Crystal & Symmetry & Case & Method & Remark & Result \\
\hline
famatinite-type Cu$_{3}$AsSe$_{4}$ & - & substitutional chlorine on the selenium site, 1 in 16 & DFT-HSE06 & - & substitutional energy -0.28 eV \\
PBr$_{5}$ & #57 & (010) surface plane, 8.8 Å film & WC & doubtful: it includes the strain energy of another functional's geometry & surface energy per unit area 0.07 J/m² \\
Y6Al2C & Fm-3m & (111) surface, 16.6 Å film & DFT-r2SCAN & - & workfunction 3.63 eV \\
Ga$_{2}$Al$_{5}$P$_{4}$As$_{3}$ & #160 & neutral antisite aluminum on the arsenic sublattice (site 1 of 3), 42-atom cell, from the pure elements & DFT-PBEsol & doubtful: it relaxed to a cell whose proportions differ from the given one's by over 8% & E$_{form}$ 3.35 eV \\
PdNb$_{2}$S$_{3}$Se$_{3}$ & #8 & two-dimensional crystal, 2 layers & rev-vdW-DF2 & - & electronic DOS in a window of about ±0.2 eV centered on the Fermi energy 0.192 states/eV per atom \\
PtNi$_{5}$Al$_{6}$ intermetallic & #47 & neutral nickel vacancy (site 3 of 3), 24-atom cell, from the pure elements & DFT-PBEsol & - & E$_{form}$ 1.05 eV \\
Nb$_{2}$TaMo$_{2}$W$_{4}$ intermetallic & #12 & - & r2SCAN+D3(BJ) & doubtful: it includes the strain energy of another functional's geometry & ΔH$_{f}$ -0.08 eV per atom \\
ordered ZnSe$_{0.6}$Te$_{0.4}$ & #160 & (11$\bar{2}$0) surface plane, 8.2 Å film & DFT-HSE06 & - & surface energy per unit area 0.26 J/m² \\
B2 VTc & - & (110) surface plane, 10.6 Å film & DFT-HSE06 & - & workfunction 4.73 eV \\
PtAu$_{4}$ intermetallic & #87 & (101) surface plane, 10.3 Å film & DFT-r2SCAN & - & electronic DOS in a window of about ±0.2 eV centered on the Fermi energy 0.308 states/eV per atom \\
ordered Mg$_{0.25}$Cd$_{0.625}$Hg$_{0.125}$S & #42 & - & DFT-PBEsol & - & ΔH$_{f}$ -0.78 eV per atom \\
Y$_{2}$Ni$_{2}$Sn intermetallic & #127 & (100) surface plane, 3.6 Å film & DFT-PBEsol & - & workfunction 2.91 eV \\
Ag3VSe4 & P-43m & neutral V-on-Ag antisite, 32-atom cell, from the pure elements & DFT (LDA) & doubtful: it includes the strain energy of another functional's geometry & E$_{form}$ -0.10 eV \\
Co$_{3}$Ni$_{4}$Cu intermetallic & #10 & neutral carbon interstitial, 32-atom cell, from the pure elements & DFT-PBEsol & - & E$_{form}$ 0.63 eV \\
strontium gold aluminum germanide SrAuAl$_{4}$Ge$_{2}$ & #166 & neutral strontium vacancy, 32-atom cell, from the pure elements & rSCAN & doubtful: it includes the strain energy of another functional's geometry & E$_{form}$ 3.40 eV \\
ordered MoS$_{1.5}$Te$_{0.5}$ & #12 & two-dimensional crystal, 1 layer & r2SCAN+D3(BJ) & - & m$_{e}$* 0.56 m₀ \\
Sc$_{4}$C$_{2}$SbTe & #187 & - & PET-MAD-S 1.6 (machine-learned potential) & - & C$_{44}$ 74.32 GPa; polycrystalline Poisson's ratio ν (Hill average) 0.208; longitudinal wave speed c$_{L}$ in a polycrystal 6.013 km/s; polycrystalline shear wave velocity 3.653 km/s; Θ$_{D}$ (elastic) 457.4 K \\
gold tin antimonide AuSn$_{4}$Sb & #15 & (001) surface plane, 5.9 Å film & PET-OMAD-S (machine-learned potential) & - & surface energy per unit area 0.28 J/m² \\
TiAu$_{4}$ intermetallic & #87 & - & PET-MAD-S 1.6 (machine-learned potential) & - & mean atomic volume 17.0 Å³ per atom \\
BaMgBiH & P4/nmm & (100) surface, 9.4 Å film & HSEsol & - & ionization potential 3.63 eV \\
Ti$_{4}$MoCu$_{3}$ intermetallic & #123 & substitutional niobium on the molybdenum site, 1 in 4 & DFT-PBEsol & - & electronic DOS in a window of about ±0.4 eV centered on the Fermi energy 1.107 states/eV per atom; degree of spin polarisation around E$_{F}$ 3.27 %; total spin magnetic moment of the cell 6.924 μ_B; maximum site-projected spin moment 0.566 μ_B \\
platinum bismuth selenide PtBi$_{2}$Se & #166 & (11$\bar{2}$0) surface plane, 7.9 Å film & optB86b-vdW & doubtful: it includes the strain energy of another functional's geometry & surface energy per unit area 0.75 J/m² \\
nickel indium bismuth antimonide Ni$_{6}$In$_{2}$BiSb & #187 & neutral nickel vacancy (next to 2 In, 6 Ni and 3 Sb), 30-atom cell, from the pure elements & DFT-PBEsol & - & E$_{form}$ -0.06 eV \\
Ca2SnO4 & Pbam & P substituting for O (4-fold site), 1 in 16 & r2SCAN+rVV10 & - & substitutional energy 6.40 eV \\